DFT results

- third intermediate in the aqueous cleavage of the Si-O bond of SiF3-OGe(OH)3 (a cluster model of SiGe's oxide) by HF, 3 further explicit waters, etchant at 1 mol/L, associative path; at this point: adduct: ωB97M-V/SMD//B3LYP-D4 Wiberg bond order (WBO) of the silicon–oxygen bond to the leaving group 0.41, IAO charge on the central Si atom 2.00 e, leaving O atom charge (IAO) -0.80 e